Simulation summary

## cubic LaTe(100)/cubic SnTe(110) junction, coincidence cell 3
r²SCAN+rVV10 results
shortest interfacial contact distance: 3.18 Å
dipole-induced potential shift at the interface: -1.57 eV

## tetragonal NbAs(103)/monoclinic Al₂O₃(100) junction
r²SCAN+rVV10 results
shortest interfacial contact distance: 3.01 Å
dipole-induced potential shift at the interface: 0.0811 eV

## tetragonal Mn₂Au(103)/cubic MgSe₂(100) junction, coincidence cell 2
r²SCAN+rVV10 results
shortest interfacial contact distance: 2.33 Å
dipole-induced potential shift at the interface: -1.14 eV

## fcc Ag(100)/defect chalcopyrite ZnAl₂Te₄(100) junction
r²SCAN+rVV10 results
shortest interfacial contact distance: 2.63 Å
dipole-induced potential shift at the interface: -0.689 eV